Calculated properties

With r2SCAN meta-GGA, we obtain for VNdGe3 in P63/mmc, #194 an interband contribution to ε_2 at 0.5 eV of 15, an interband contribution to ε_2 at 0.75 eV of 8.6, an interband contribution to ε_2 at 1 eV of 17, an interband contribution to ε_2 at 1.25 eV of 31, an interband contribution to ε_2 at 1.5 eV of 26 and an interband contribution to ε_2 at 2 eV of 31.
Calculations on RhMgCa2O6 in C2/m, #12 with r2SCAN meta-GGA yield a linear pressure coefficient of E_g of -10.3 meV/GPa, a theoretical ∂E_g/∂(ln V) of 1.45 eV, a theoretical logarithmic volume derivative of the minimum direct bandgap of 1.08 eV, a logarithmic derivative of the magnetic moment with respect to volume of 0.23 and a bulk modulus under hydrostatic loading of 142 GPa.
Calculations on Sm5As2O10Cl in C2/m with r2SCAN meta-GGA yield a minimum arsenic–oxygen bond distance d_min of 1.76 Å, a minimum samarium–oxygen bond distance d_min of 2.26 Å and a minimum arsenic–chlorine bond distance d_min of 3.18 Å.
With HSE06 hybrid DFT, we obtain for TaNb3P6O24 in R3, #146 a magnitude of the largest Nb magnetic moment within atomic spheres of 0.49 Bohr magnetons.
With r2SCAN meta-GGA, we obtain for Fe2PuSi2 in C2/m, #12 an absolute value of the spin moment μ_S at the Pu site (SOC included) of 4.53 Bohr magnetons and an absolute value of the spin moment μ_S at the Fe site (SOC included) of 2.38 Bohr magnetons.
Calculations on AlGaCr6 in Pm-3, #200 with r2SCAN meta-GGA yield a shear modulus of elasticity of 70.9 GPa, a modulus of elasticity of 168 GPa, a Poisson coefficient of 0.19, a ρ_calc of 5.88 g/cm3, a bulk modulus under hydrostatic loading of 90.1 GPa and an A_U of 0.00.
Calculations on C28H32CdN2O4P2S4 in P-1, #2 with r2SCAN+rVV10 yield a hull distance of 193 meV/atom, an energy of cohesion of 4.74 eV atom⁻¹ and a ρ_calc of 1.62 g/cm3.
Calculations on Sr11Sb10 in I4/mmm with HSE06 hybrid DFT yield a theoretical band gap of 0.0 eV.
With HSE06 hybrid DFT, we obtain for La6TeO12 in R-3, #148 a theoretical band gap of 4.6 eV.
Calculations on Au2Ca5Sb in I4/mcm, #140 with r2SCAN meta-GGA yield a compression modulus of 39 GPa.
With r2SCAN meta-GGA, we obtain for Zn11AgHf in C2/m, #12 a CIE 1976 lightness of 81, a CIELAB a* (+ red, − green) of 1, a yellowness (b*) of -2 and a C* of 2.
With r2SCAN meta-GGA, we obtain for CuPd3Ca2Ge4 in P-4m2, #115 an interband contribution to ε_2 at 3 eV of 4.1 and an interband contribution to ε_2 at 5 eV of 6.8.
Calculations on Pt3Ag7 in C2/m with r2SCAN meta-GGA yield a Drude plasma energy ħΩ_p of 5.69 eV, an rms band velocity at the Fermi level of 8.07 ×10⁵ m/s, a ρ_0 × λ of 13.2 ×10⁻¹⁶ Ω m², a smallest intraband plasma frequency of 5.40 eV, a ħω_p (max) of 6.00 eV and a figure of merit ρλ along the optimal transport axis of 11.8 ×10⁻¹⁶ Ω m².
With r2SCAN meta-GGA, we obtain for CuPd4Sc in C2/m, #12 an average net Bader charge per Sc atom of 1.65 e, an average net Bader charge per Pd atom of -0.44 e and an average net Bader charge per Cu atom of 0.10 e.
With r2SCAN+U+rVV10, we obtain for Mn3MgCl8 in R-3m, #166 a linear pressure coefficient of E_g of -65.4 meV/GPa, a theoretical ∂E_g/∂(ln V) of 1.36 eV, a theoretical logarithmic volume derivative of the minimum direct bandgap of 1.36 eV, a logarithmic derivative of the magnetic moment with respect to volume of 0.01 and a bulk modulus under hydrostatic loading of 20.8 GPa.
Calculations on SnAu2Pd8 in C2/m, #12 with r2SCAN meta-GGA yield a shear modulus of elasticity of 45.3 GPa, a modulus of elasticity of 125 GPa, a Poisson coefficient of 0.38, a ρ_calc of 13.1 g/cm3, a bulk modulus under hydrostatic loading of 173 GPa and an A_U of 1.7.
Calculations on Sn4AuAs2 in P-1, #2 with r2SCAN+rVV10 yield an elastic constant C45 of 0.4 GPa, an elastic constant C46 of -4.1 GPa and an elastic constant C56 of -1.2 GPa.
With r2SCAN meta-GGA, we obtain for Cu2Tl2KF7 in I4/mmm, #139 a minimum copper–fluorine bond distance d_min of 1.91 Å, a minimum potassium–fluorine bond distance d_min of 2.81 Å and a minimum thallium–fluorine bond distance d_min of 2.86 Å.
With r2SCAN meta-GGA, we obtain for Zn2AgLa2 in C2/m, #12 a hyperbolic spectral bandwidth Δ(ħω) of 0.00 eV and an average imaginary part of the interband relative permittivity (800–2500 nm) of 49.
Calculations on GaRu2Y2 in Immm, #71 with r2SCAN meta-GGA yield an occupation n_4p per Ga atom of 2.2 and a Ga 4p-band center vs. E_F (occupied states) of -2.76 eV.
Calculations on Yb2CaSbBr3 in P4/mmm, #123 with r2SCAN+rVV10 yield an atomic volume of 31 A^3/atom.
Calculations on WUB4 in Pbam, #55 with r2SCAN meta-GGA yield an average net Bader charge per U atom of 1.62 e, an average net Bader charge per W atom of 0.79 e and an average net Bader charge per B atom of -0.60 e.
Calculations on Al2Zr9Hf in P4/mmm, #123 with r2SCAN meta-GGA yield a theoretical band gap of 0.0 eV.
Calculations on Cu4NiS4 in I-42m with r2SCAN meta-GGA yield a D(E_F) of 0.60 per eV per atom.
Calculations on Co2AgCs3Cl8 in P-3m1, #164 with r2SCAN+U+rVV10 yield a minimum cobalt–chlorine bond distance d_min of 2.22 Å, a minimum silver–chlorine bond distance d_min of 2.71 Å and a minimum cesium–chlorine bond distance d_min of 3.31 Å.
Calculations on ZnAuCuPt in Pmmm, #47 with r2SCAN meta-GGA yield a CIE 1976 lightness of 82, a CIELAB a* (+ red, − green) of -1, a yellowness (b*) of 5 and a C* of 5.
With r2SCAN meta-GGA, we obtain for Sn2La5Ge in Pbam, #55 a μ_0M_s of 0.12 T and a spin polarization ratio at the Fermi level of 45 %.
Calculations on CuRhSrGe2 in I-4m2, #119 with r2SCAN meta-GGA yield a minimum copper–germanium bond distance d_min of 2.46 Å, a minimum rhodium–germanium bond distance d_min of 2.46 Å and a minimum strontium–germanium bond distance d_min of 3.30 Å.
With r2SCAN meta-GGA, we obtain for ZnTaHf2 in P4/mmm, #123 a theoretical fundamental gap including spin–orbit effects of 0.00 eV.
Calculations on orthorhombic ruthenium diboride with r2SCAN meta-GGA yield a reflectance at 450 nm of 35 %, a reflectance at 550 nm of 46 %, a reflectance at 633 nm of 48 % and a reflectance at 650 nm of 49 %.
Calculations on MnRhCuSn in F-43m with r2SCAN meta-GGA yield a real permittivity ε′ at 633 nm of 0.88 and an imaginary part of the dielectric function at 633 nm of 14.
With r2SCAN meta-GGA, we obtain for Sn3Y in Amm2, #38 an orbital-resolved DOS at E_F for Y 4d (eV⁻¹ per Y atom) of 0.56, an orbital-resolved DOS at E_F for Sn 5s (eV⁻¹ per Sn atom) of 0.046 and an orbital-resolved DOS at E_F for Sn 5p (eV⁻¹ per Sn atom) of 0.34.